DFT results

bare W(110), reaction Hf(NMe2)4 → C8H23HfN4* + H* (by C-H scission; Hf(NMe2)4 = tetrakis(dimethylamido)hafnium) at a full inhibitor layer of hexamethyldisilazane (bound by SiMe3(NHSiMe3) → Si2C6H18N* + ½ H2; 2.0 per nm²), less one molecule per cell,, 1.48 nm² cell by r2SCAN+rVV10 (remark: other bonds change too) -> Bader charge of the reacting W atom at the transition state 0.16 e, Bader charge of the reacting C atom at the transition state 0.12 e, Bader charge of the reacting H atom at the transition state -0.18 e